DFT results

amorphous InGaZnO4, Ga atom (bonded to 4 O; 3.54 Å from the defect) at an O vacancy holding two H (charge 0; as two H on metals; the missing O was bonded to 1 In and 2 Ga; nearest metals Ga at 2.0 Å, Ga at 2.0 Å, In at 2.4 Å, Zn at 2.9 Å and Zn at 3.0 Å)
functional: r2SCAN
remark: not checked against measurements; a learned potential made the glass; with the core hole its sign may differ
initial-state Ga 1s binding-energy shift (relative to its element's mean in the defect-free film): 0.18 eV
initial-state Ga 1s binding-energy shift (relative to the same atom without the defect): 0.04 eV